DFT results

We ran MACE-MPA-0+D3(BJ) (machine-learned potential) on KGaC2O6 (space group R-3) and found that its lowest optical phonon frequency at Γ (imaginary shown as negative) is 109.7 cm-1. When BaSr3SeTe3 (space group Amm2) is calculated with HSE, the largest Ba–ligand distance in the first coordination shell is 3.464 angstrom. We ran G0W0+BSE on In2PbF4 (space group I4/mmm) and found that its median optical transition energy E_med is 4.176 eV. We ran r²SCAN on MnAl4 (space group I4/m) (remark: doubtful; without LO-TO splitting) and found that its maximum zone-center phonon frequency (no LO-TO splitting) is 366 cm-1. When Ga7P4As3 (space group R3m) is calculated with GW (G0W0 from r²SCAN), the calculated band gap is 1.88 eV. When MoCu (space group Pmma) (with the lattice vectors of MoIr) is calculated with OFR2, the DOS near EF (about ±0.2 eV) is 0.748 states/eV per atom and the ⟨vF⟩ is 3.823 10⁵ m/s. We ran r²SCAN on NiPtAl2 (space group P4/mmm) and found that its DOS near EF (about ±0.2 eV) is 0.401 states/eV per atom and its ⟨vF⟩ is 6.790 10⁵ m/s. When CdBeSSe (space group R3m) is calculated with GGA-PBEsol, the me* is 0.17 m_e.